{"formula": "CH3N on the Co/Si-terminated (110) surface of CoSi2", "xc": "rev-vdW-DF2", "shortest N–Si bond length between adsorbate and surface [Å]": 1.75, "C–H bond length in the adsorbate [Å]": 1.10, "C–N bond length in the adsorbate [Å]": 1.46}
{"formula": "SiH2N(CH3)2 on Si-terminated tetragonal MoSi2(112)", "xc": "rev-vdW-DF2", "shortest N–Si bond length between adsorbate and surface [Å]": 1.92, "shortest Si–Mo bond length between adsorbate and surface [Å]": 2.54, "minimum Si(ads)-Si(surf) bond distance [Å]": 2.63, "largest C-N bond length inside the adsorbate [Å]": 1.49, "N–Si bond length in the adsorbate [Å]": 1.93, "largest Si-H bond length inside the adsorbate [Å]": 1.51}